gaseous InH2Cl (name: chlorodihydridoindium) was studied in binary-encounter-Bethe (BEB) theory on G0W0 levels//ωB97X-D3(BJ) (remark: not checked against measurements), where its total electron-impact ionization cross section at 12 eV equals 0.243 Å², its total electron-impact ionization cross section at 15 eV equals 1.60 Å², its total electron-impact ionization cross section at 20 eV equals 3.72 Å², its total electron-impact ionization cross section at 30 eV equals 6.29 Å², its total electron-impact ionization cross section at 50 eV equals 8.34 Å² and its total electron-impact ionization cross section at 70 eV equals 8.69 Å². rock salt AlN with As on 2.08% of the anion sites (no external stress, supercell composition Al48N47As) was studied in PBEsol (remark: the same calculation in r2SCAN+rVV10 missed its lab check), where its energy relative to the wurtzite phase equals 269.2 meV per formula unit. Within PBEsol on r2SCAN geometries, a chromium dopant on a titanium site in Ti2AlC (space group P63/mmc) is found to have a magnetic moment of Cr of 0 μB. Within r2SCAN, an O atom (bonded to 3 In and 1 Zn; 2.90 Å from the defect) at an O vacancy holding one H (charge -1; as H on metal; the missing O was bonded to 3 In and 1 Zn; nearest metals In at 1.8 Å, In at 2.3 Å, Zn at 2.7 Å, In at 3.7 Å and In at 3.8 Å) in In-Zn-O in the amorphous phase (In:Zn at. ratio 2:1) (remark: not checked against measurements; a learned potential made the glass; it may ionize in a larger cell; metals trap two of the electrons, and in HSE06 such forms are almost never as stable as charge +1; without the cell's charged background, about 0.2 eV higher per unit of positive charge; with the core hole its sign may differ) is found to have an initial-state O 1s binding-energy shift (relative to its element's mean in the defect-free film) of 0.62 eV and an initial-state O 1s binding-energy shift (relative to the same atom without the defect) of 0.47 eV. An N atom (in a molecule with no bond to the surface; bonded to C and Ta) of intact adsorbed Ta(NtBu)(NEt2)3 on (0001) surface of β-Si3N4 with NH2 and NH coverages of 6.0 and 6.0 nm⁻² (adsorbed at an areal density of 0.67/nm²) was studied in HSE06 ΔSCF on r2SCAN+rVV10 geometries (remark: its lab check passed, but had no case like this), where its core-level N 1s binding energy (from the vacuum level of the adsorbate-free surface, calibrated to one measured line) equals 400.92 eV and its core-level N 1s binding-energy shift (relative to the substrate's own line) equals 0.49 eV. Within r2SCAN with semicore states, a Ga atom (bonded to 4 O at 1.84 to 1.88 Å) in Ga-Zn-O in the amorphous phase (Ga:Zn at. ratio 5:1) (quenched, defect-free, sample ID 5) (remark: such values missed their lab check; a learned potential made the glass) is found to have a quadrupole coupling C_Q of ⁷¹Ga of -12.4 MHz. Within HSE06-D3(BJ)//r2SCAN+rVV10, the etch reaction 1/2 Y2O3(s) + 3 Htfac(g) → Y(tfac)3(g) + 1.5 H2O(g) (tfac = trifluoroacetylacetonate) of solid Y2O3 (space group Ia-3) (remark: only r2SCAN+rVV10 has a lab check's verdict) is found to have an overall reaction energy per atom removed of -0.32 eV. Within r2SCAN+rVV10, Rh_6 cluster on the clean m-ZrO2(-111) surface (energetically preferred flat adsorption geometry) is found to have a shortest Rh-Rh distance within the cluster of 2.45 Å, a shortest distance to a surface O atom of 2.02 Å, a net Bader charge on the cluster of 0.19 e, a net Hirshfeld spin moment on the cluster of 5.8 μB and an adhesion energy against the free cluster frozen in this shape (positive if bound) of 8.03 eV. The band of the antisymmetric N-H stretch of NH2 bonded to Si (2 modes per cell) at the reacting site after the step N-H* + HfCl4 → N-HfCl3* + HCl on α-cristobalite SiO2(101) surface with 4.9 NH2/nm² (in-plane cell area of 1.6 nm²) was studied in rev-vdW-DF2 (remark: such values missed their lab check in r2SCAN+rVV10; one of several forms of this termination; the product may have lower forms), where its harmonic wavenumber (intensity-weighted mean) equals 3452 cm-1. migration of atomic boron into the Ru(10-15) stepped surface (1.0 B atoms/nm², from the lowest-energy site within 2.15 Å below the surface to the lowest-energy site at a depth of 2.15–4.3 Å) was studied in BEEF-vdW on rescaled rev-vdW-DF2 geometries (remark: not checked against measurements; not the effective barrier, as the route passes a lower minimum that would trap the atom), where its energy of the saddle point relative to the starting site (without zero-point energy) equals 2.19 eV. Within RPBE, an ordered substitutional alloy with Cl occupying 1/8 of the N sites in titanium(III) nitride (TiN) (space group Fm-3m) (neutral Ti8N7Cl cell of symmetry Fm-3m, in tension along [100], other stresses relaxed) (remark: not checked against measurements; earlier instabilities weren't tested; the pure host has one before its peak) is found to have an ideal tensile strength (first peak of the true stress) of 21.4 GPa, an engineering tensile strain at the peak stress of 15 % and a change in the ideal tensile strength from the pure host's of -19.2 %. Within PBEsol on rescaled r2SCAN geometries, a free-standing 0.46 nm diameter [110] nanowire of Nb3Al (space group Pm-3n) (7 atoms per repeat, as Al2Nb5, 300 K, current along the wire) (remark: not checked against measurements) is found to have a ballistic conductance (Fermi level shifted by -0.2 eV) of 0.725 G₀, a ballistic conductance (Fermi level shifted by -0.1 eV) of 1.23 G₀, a ballistic conductance (Fermi level shifted by +0.1 eV) of 0.968 G₀ and a ballistic conductance (Fermi level shifted by +0.2 eV) of 0.680 G₀. A C atom (bonded to H, O and 2 C) of intact adsorbed AlMe2(OiPr) on NH2/H-terminated Si(100)-(2×1) (one of each per dimer, all NH2 on the same side of the dimer row) (adsorbed at an areal density of 0.85/nm²) was studied in r2SCAN ΔSCF on r2SCAN+rVV10 geometries (remark: its lab check passed, but had no case like this), where its core-level C 1s binding energy (from the vacuum level of the adsorbate-free surface, calibrated to one measured line) equals 290.07 eV. Interstitial Na in Al8SbAs7 (space group F-43m) (an ordered alloy) was studied in DD-RSH-CAM, where its distance from the Na atom to its nearest neighbour, Al (charge +1) equals 2.67 Å. The reaction Zr* + 4 CF3COOH(g) → Zr vacancy holding 4 H + Zr(CF3COO)4(g) at a top Zr atom (originally bonded to 6 O) on uncovered monoclinic ZrO2 (-111) (surface area of 1.33 nm² per cell) was studied in RPBE//r2SCAN+rVV10 (remark: r2SCAN+rVV10 missed its lab check on which materials etch), where its overall reaction energy per atom removed equals -0.92 eV. Within r2SCAN, a substitutional gallium atom adjacent to the fluorine interstitial in germanium (Ge) (most stable configuration of each charge state) is found to have a lowest principal value of the elastic dipole (positive if it expands the crystal) (charge 0) of 4.5 eV, a middle principal value of the elastic dipole (positive if it expands the crystal) (charge 0) of 4.8 eV and a highest principal value of the elastic dipole (positive if it expands the crystal) (charge 0) of 13.5 eV. Within optB88-vdW//rev-vdW-DF2, SiH4* scission to SiH3* + H* on Si-terminated PtSi (011) (axis convention b < a < c) precovered by 6.3 Cl nm⁻² (in-plane cell area 1.58 nm²) (remark: the same calculation in rev-vdW-DF2 missed its lab check on clean surfaces' barriers; the surface itself rearranges) is found to have an activation barrier from the adsorbed reactant of 0.50 eV, a reverse activation barrier from the separately adsorbed products of 0.58 eV and an energy of the transition state relative to the gas-phase reactant of 0.24 eV. Within PBE0-D3(BJ)/SMD//B3LYP-D4, the aqueous reaction Ga(OH)2(H2O)-OSi(OH)3 + HF (Ga–O cleavage, Ga silicate cluster model) (with 3 extra explicit water molecules and 1 M etchant, route where the new group first attaches to the metal) (remark: this method missed its lab check; the metal has fewer neighbors than in many solids, so may react far more easily than its film; the metal may hold too few waters; ωB97M-V's barriers on metals are below measured ones; forms with a further bridge, which can be much lower, were left out) is found to have a Gibbs energy barrier at 25 °C (largest rise from the reactants or any minimum reached first) of 36.4 kJ/mol and a log10 of the Eyring rate per bond in s⁻¹ (25 °C, 1 mol/L of etchant) of 6.4. A ruthenium dopant on a titanium site in rutile titanium(IV) oxide (μ_tot(q = -1) = 1 μB, μ_tot(q = -2) = 0 μB) was studied in DD-r2SCAN (remark: depends on the cell's size; the host also self-traps holes; such values missed their lab check), where its vertical emission energy if radiative (hole capture at charge -2) equals 2.27 eV and its vertical photoionization energy (hole release from charge -1) equals 3.28 eV. Within PBEsol, monoclinic (P21/c) HfO2 with La on 6.25% of the cation sites and H on 3.12% of the anion sites (stress-free, one quasi-random Hf30La2O62H2 cell) (remark: not checked against measurements) is found to have an energy relative to the polar Pca21 phase of -30.8 meV per formula unit. Within ωB97M-V//ωB97X-D3(BJ), gaseous Mo(SiH3O)(SiH3)Cl3 is found to have a ground-state spin multiplicity of 2. Within HSE06, a nitrogen dopant on an oxygen site adjacent to an oxygen vacancy in θ-aluminum(III) oxide (space group C2/m) (charge 0, spin 1/2, on the O site with 3 Al at a mean 1.83 Å and the O site with 4 Al at a mean 1.93 Å, about Cs symmetry, nucleus: Al with 3 O at 1.75 to 1.78 Å, with the most spin) (remark: this charge is never the stable one; the isotropic part lacks core polarization) is found to have a principal ²⁷Al hyperfine value (smallest in size) of 560 MHz, a principal ²⁷Al hyperfine value (middle in size) of 560 MHz and a principal ²⁷Al hyperfine value (largest in size) of 659 MHz. Within LDA on r2SCAN+rVV10 geometries, O in place of N at the 180° domain wall on (11-20) in wurtzite GaN (the armchair inversion boundary, charge +1, one defect per 114 Å² of wall, wall moving held flat) (remark: not checked against measurements; uncorrected for its images' field, which can attract the wall) is found to have a barrier for the wall to step through the defect (easier direction) of 2.123 eV, a barrier for the wall to step through the defect (harder direction) of 2.123 eV, a highest overall climb for the wall to pass the defect (easier direction) of 2.447 eV and a highest overall climb for the wall to pass the defect (harder direction) of 2.447 eV. Within transition-state theory on r2SCAN+rVV10, the isolated Cu adatom on Zn(0001) at an A step (square microfacet) (remark: this method missed its lab check on barriers; the adatom is metastable, as it's lower once it enters or rearranges the surface) is found to have a rate per path of hopping on the terrace (25 °C) of 1.1e+11 s⁻¹.